DFT results

vdW-DF-cx predicts that the (11-20) face of hexagonal Y$_2$O$_2$S in P-3m1, #164 (film thickness 7.5 Å) has a CBM depth below vacuum of 1.79 eV. GGA-PBEsol predicts that MoWTa$_2$ in Immm, #71 has a mean atomic volume of 16.4 Å^3/atom. DFT-LDA gives the (110) face of ZnO in F-43m, #216 (film thickness 11.3 Å) an ionization energy of 6.29 eV. As measured, ZnO (P63mc) has an ionisation energy of 7.7 eV (hole-blocking layer, quoted as HOMO level). GGA-PBEsol gives a neutral Co-on-Zn antisite in CoZnO2 in P-4m2 (32-atom cell) an average displacement of first-nearest-neighbor atoms away from the defect site of -0.028 Å and a largest displacement of a host atom of 0.077 Å.